{"formula": "ordered CdGeP0.5As1.5", "sg": "C2", "case": "Si at the As position (Si_As) (site 1 of 2), 1 in 12", "xc": "GGA-PBEsol", "remark": "doubtful: the moment doesn't fit the electron count, so bands are partly filled on this k-mesh", "net spin magnetisation per cell [Bohr magnetons]": 0.720, "highest spin magnetic moment among all atomic sites [Bohr magnetons]": 0.088}
{"formula": "Co6BSiGe", "sg": "P-6", "xc": "GGA-PBEsol", "mixing energy relative to Co6BSi2 and Co6BGe2 in the P-62m structure [meV per atom]": 1.918}
{"formula": "intermetallic Co3Zn(11-20) surface", "sg": "R-3m", "case": "6.3 Å film", "xc": "HISS", "calculated VBM–CBM gap [eV]": 0.00}
{"formula": "W2IrRh", "sg": "I4/mmm", "case": "(100) surface, 9.7 Å film", "xc": "rMS-RPBEl", "electronic density of states near the Fermi level (within about 0.2 eV) [states/eV per atom]": 0.767}
{"formula": "ZrCd", "sg": "P4/nmm", "xc": "HISS", "electronic density of states near the Fermi level (within about 0.4 eV) [states/eV per atom]": 0.553}
{"formula": "ordered InGaSe2.5Te0.5", "sg": "P1", "case": "neutral In interstitial (In_i), 30-atom cell, from the pure elements", "xc": "PET-MAD-S 1.6+D3(BJ) (machine-learned potential)", "defect formation enthalpy ΔH_f [eV]": 0.61}
{"formula": "actinium yttrium thallium selenide AcYTl2Se4", "sg": "P2/m", "case": "neutral Tl antisite on the Ac site (Tl_Ac), 32-atom cell, from the pure elements", "xc": "HSE06", "remark": "doubtful: it includes the strain energy of another functional's geometry", "defect formation enthalpy ΔH_f [eV]": 5.71}
{"formula": "europium cobalt ruthenium silicide EuCoRuSi2", "sg": "I-4m2", "xc": "optB86b-vdW+U", "electronic density of states near the Fermi level (within about 0.4 eV) [states/eV per atom]": 0.600, "spin polarization near the Fermi level [%]": 19.06, "highest spin magnetic moment among all atomic sites [Bohr magnetons]": 6.666}